{"formula": "gaseous FeCpH", "case": "name: (cyclopentadienyl)hydridoiron", "xc": "ωB97X-D3(BJ)", "Hirshfeld partial charge on iron [e]": 0.32, "Hirshfeld partial charge on the cyclopentadienyl (Cp) ligand [e]": -0.14, "Hirshfeld charge on the terminal H atom bonded to the central Fe [e]": -0.18, "Hirshfeld spin on Fe": 3.70, "Hirshfeld spin population on the Cp ligand": 0.27, "Hirshfeld N_α − N_β for the terminal H on the central Fe": 0.03}